| Formula | Space group | Case | Method | Remark | Result | expt. |
|---|---|---|---|---|---|---|
| Ge3ZrO8 | P-42m, #111 | constrained to the Hf3ZrO8 lattice | DFT (PBEsol) | - | mean NN distance 1.919 Å; average nearest-neighbor distance at the 4-coordinate Ge site 1.917 Å | - |
| Ta3MoSe8 | Imm2, #44 | uniaxially strained by +1% along [100], zero transverse strain | r²SCAN+D3(BJ) | - | mean NN distance 2.573 Å; d_min(Mo–first shell) 2.553 Å; maximum first-shell bond length around molybdenum 2.559 Å | - |
| Hg3Zn4S3Te4 | R3m, #160 | - | HLE16 | doubtful: the gap is so narrow that the bands may be crossed or inverted | calculated minimum direct band gap 0.054 eV | - |
| rhombohedral BiFeO3 | R3c | - | PBEsol+U | - | maximum local spin moment 4.148 Bohr magnetons | ordered moment = 3.7 μB (perovskite, for Fe, neutron diffraction) |
| NiCu2Sn4 | R-3m, #166 | under biaxial strain of -4.5% in the (0001) plane, other dimensions fixed | MACE-MPA-0 (machine-learned potential) | - | E_strain 48.97 meV atom⁻¹; half-trace of the in-plane stress tensor (compression negative) -9.922 GPa | - |
| MgCd6ZnS8 | P-42m, #111 | at 4 GPa | LC-ωPBE | - | calculated bandgap energy 7.68 eV | - |
| Ba2NiLi3Si2 | P3m1, #156 | - | MACE-MPA-0 (machine-learned potential) | without LO-TO splitting | highest Γ-point phonon frequency 408 1/cm | - |
| CdMg3Se4 | Pmm2 | - | HSE06 hybrid DFT | - | mass per unit volume 3.862 g/cc; mean NN distance 2.584 Å; a-axis lattice constant 4.244 Å; cell length b 8.480 Å; unit cell dimension c 5.988 Å; average nearest-neighbor distance at the 4-coordinate Se site 2.597 Å | - |